First-principles data

Formula; Case; Functional; Remark; Result
O-site C near the a-HfO2/a-InGa3Zn2O8 interface; 0.1 Å into the a-HfO2 from interface 1; r²SCAN; "one site in one model; one charge is only metastable; the same calculation in HSE06 missed its lab check"; transition level above valence band of amorphous InGa3Zn2O8 (-1/-2) 2.18 eV
O vacancy with added N near the amorphous Al2O3/amorphous InGa3Zn2O8 interface; 1.1 Å into the a-InGa3Zn2O8 from interface 1; HSE; "one site in one model; the passivant doesn't stay bonded at the defect; includes a wider rearrangement of the stack; an unsure charge correction; its depth differs with its charge; this method missed its lab check"; transition level above valence band of amorphous InGa3Zn2O8 (+5/+4) 1.34 eV